First-principles data

crystal  space group  system  method  remark  result
cubic yttrium sesquioxide  -  Au$_\text{i}$ center, in the most stable geometry along its diffusion pathway  hybrid DFT (HSE06)  not checked against measurements  relaxation volume at charge +1, Fermi level at the top of the valence band 15.9 Å3; relaxation volume (charge state +1, electron reservoir at the CBM) 20.5 Å3
amorphous In$_{2}$O$_{3}$  -  In atom (bonded to 6 O at 2.12 to 2.41 Å), quenched structure 6, no defects  r2SCAN with semicore states  such values missed their lab check, which had only other elements; a learned potential made the glass  ¹¹⁵In NMR quadrupolar coupling parameter C_Q 142 MHz
α-cristobalite SiO2(101) with 4.9 single silanols per nm²  -  F atom (in CH3F4W; bonded to W; accepting an H bond from O; one of 4 alike) of the adsorbed product of the step O-WF5* + AlMe3 → O-WMeF4* + AlMe2F (earlier: WF6 binds at O-H and loses F as HF), coverage 0.61 per nm²  r2SCAN ΔSCF on r2SCAN+rVV10 geometries  its lab check passed, but had no case like this; the product may have lower forms  binding energy E$_{b}$ of the fluorine 1s level with respect to the vacuum level of the surface without adsorbates (calibrated to one measured line) 691.29 eV
Al(N(CH3)2)2(Me-amd) adsorbed on Al/Cu-terminated η2-CuAl(001) (axes b < c < a)  -  Me-amd: N,N'-dimethylacetamidinate  rev-vdW-DF2  -  minimum adsorbate–surface Al–Cu distance 2.32 Å; shortest aluminum-aluminum bond from adsorbate to surface 2.72 Å; minimum adsorbate–surface N–Al distance 2.01 Å; d$_{max}$(Al-N) within the adsorbate 1.98 Å; d$_{max}$(C-N) within the adsorbate 1.48 Å; d_C–C of the adsorbed species 1.51 Å
beta-trisilicon tetranitride  -  Ag$_\text{Si}$ center, charge 0, spin 3/2, about Cs symmetry, nucleus: Si with 4 N at 1.71 to 1.74 Å, 4.13 Å from the atom with the most spin, mean of 2 alike  DD-PBE0 on HSE06 geometries  -  integrated spin magnetization in the atom's Voronoi volume 0.006 electrons
surface reaction Al(CH$_{3}$)Cl_ads → Al(CH$_{3}$)_ads + Cl_ads on single-crystal Rh(100)  -  -  harmonic transition-state theory on rev-vdW-DF2  this method missed its lab check on barriers; the path may rise further; only an estimate, as no saddle converged  log10 of the forward rate constant in s⁻¹ at 200 °C 8.3; log10 of the forward rate constant in s⁻¹ at 300 °C 9.0; log10 of the forward rate constant in s⁻¹ at 400 °C 9.5; log₁₀(k_−1/s⁻¹), reverse step, per site with θ = 1 for each reacting adsorbate, T = 300 °C 3.7
interstitial O near the orthorhombic HfO$_{2}$(100)/amorphous SiO$_{2}$ interface  -  z = 1.2 Å into a-SiO$_{2}$ (z = 0 at interface 1), nearest bonded atoms 2 O at q = +2, 1 Hf and 1 Si at q = -2  HISS  one site in one model; includes a wider rearrangement of the stack; the defect moves or rebonds away from this site; its depth differs with its charge; the same calculation in HSE06 missed its lab check  effective Hubbard correlation energy U of the defect at charge +1 1.10 eV; effective Hubbard correlation energy U of the defect at charge 0 0.96 eV
wurtzite gallium mononitride  P6$_{3}$mc  Be$_\text{Ga}$–As$_\text{N}$ complex, charge 0, spin 1/2, about Cs symmetry, nucleus: Ga with 3 N at 1.92 to 1.94 Å and 1 As at 2.30 Å, 2.3 Å from the atom with the most spin, mean of 2 alike  hybrid DFT (HSE06)  the isotropic part lacks core polarization  ⁶⁹Ga isotropic hyperfine coupling -33.0 MHz; Ga-69 dipolar hyperfine constant A$_{dip}$ (A∥ = A$_{iso}$ + 2A_dip) 5.59 MHz